First-principles data

We ran PBEsol ΔSCF on r2SCAN+rVV10 geometries on a surface W atom (bonded to H and 10 W; 0.1 Å below the adsorbate-free surface's top heavy atom) beside the adsorbed product of the step Ta(NMe2)5 → Ta(NMe2)4* + NMe2* on clean W(110) (0.88 nm⁻² coverage) (remark: its lab check passed, but had no case like this; the product may have lower forms) and found that its W 4f7/2 binding energy (referenced to the Fermi level, calibrated to one measured line) is 31.06 eV and its W 4f7/2 CLS relative to the substrate component is -0.33 eV.
When a defect pair of interstitial hydrogen and nitrogen replacing oxygen in alpha-quartz SiO2 (P3_221) (N↑ − N↓ equivalent to 1 μB at q = -1 and 0 μB at q = -2, higher-lying local minimum at q = -2) is calculated with HSE06 hybrid DFT (remark: one charge is never the lowest (negative U); the pair isn't bound at some charges), the (-1/-2) defect level above the top of the valence band is 6.33 eV and the (-1/-2) defect level below the bottom of the conduction band is 1.49 eV.
We ran RPBE-D3//r2SCAN+rVV10 on CF2/H:4H-SiC(000-1), with each top-layer C bonded to a single H (coverage 1.02 per nm², reacted: CHF2 (with H from the surface, on C)) (remark: not checked against measurements; other products may be lower) and found that its reactive adsorption energy from the gas (negative if exothermic) is -2.46 eV.
We ran HISS on N on O's site near the interface of amorphous Al2O3 on amorphous InGa3Zn2O8 (5.2 Å into the amorphous Al2O3 from interface 1, at a site bonded to 4 Al) (remark: one site in one model; a metastable level in HSE06; includes a wider rearrangement of the stack; the same calculation in HSE06 missed its lab check) and found that its +3/+2 trap level above the valence band edge of amorphous InGa3Zn2O8 is 2.52 eV and its +2/0 trap level above the valence band edge of amorphous InGa3Zn2O8 is 2.31 eV.
When an O atom (bonded to C; O-C 1.14 Å; one of 2 alike) of intact adsorbed Mo(CO)6 on clean (100)-oriented MgO surface (0.71 nm⁻² coverage) is calculated with HSE06 ΔSCF on r2SCAN+rVV10 geometries (remark: not checked against measurements; a bond of the surface opens), the ΔEB(O 1s) vs. O bonded to C in gas-phase molybdenum hexacarbonyl is -1.79 eV.
When N on O's site in rutile GeO2 (P42/mnm) (net spin 0 μB at charge +5 and 1 μB at charge +4, in a metastable form at charge +5) is calculated with DD-r2SCAN (remark: it has rearranged away from the named sites; the same atoms are lower as another defect; an unsure charge correction; such values missed their lab check), the vertical emission energy for radiative electron capture at charge state +5 is 2.78 eV and the vertical photoionisation energy for hole release from charge state +5 is 2.22 eV.
We ran LAK with a full core hole on r2SCAN geometries on an O atom (neighbours Ga at 1.77 Å (which has 3 O), Zn at 1.96 Å (4 O), In at 2.19 Å (5 O); 3.48 Å from the defect) at an O vacancy (charge +2; the missing O was bonded to 1 Ga and 2 Zn; nearest metals Zn at 2.2 Å, Ga at 2.7 Å, Zn at 2.8 Å, Zn at 3.0 Å and Ga at 3.5 Å) in a-InGaZnO4 model prepared by cooling at 3 K/ps (broadened by 1 eV, energy scale aligned to the experimental peak of ZnO) (remark: not checked against measurements; a learned potential made the glass; includes a lasting rearrangement of the glass) and found that its O K-edge σ_abs at peak 1 of 5 is 1.03 Mb, its O K-edge XAS intensity at the top of peak 2 of 5 (as a cross section) is 0.64 Mb, its photoabsorption cross-section σ at the 3rd of 5 O K-edge peaks is 0.71 Mb, its maximum cross-section of the 4th of 5 peaks in the O K-edge absorption spectrum is 0.74 Mb and its maximum cross-section of the 5th of 5 peaks in the O K-edge absorption spectrum is 0.44 Mb.
We ran DFT (PBEsol) on Zn_4 on clean tetragonal W2N(001) (β-Mo2N structure) (lowest-energy flat-lying configuration) (remark: the surface is metastable, as it has a lower form) and found that its min. d(Zn–Zn), intracluster is 2.86 Å, its shortest adsorbate–N(surface) distance is 2.11 Å, its net atomic charge summed over the cluster, Bader method is -0.22 e, its μ_spin(cluster), Hirshfeld is 0.0 Bohr magnetons and its cluster–support adhesion energy, E_adh (gas-phase cluster fixed in the adsorbed geometry as reference, positive for binding) is 7.52 eV.